Within r²SCAN, SrSc4In5 (P4/mmm) is found to have a cell volume per atom of 24.2 A^3/atom.
YIr2B2C (I4/mmm) was studied in r²SCAN, where its cell volume per atom equals 12.5 A^3/atom.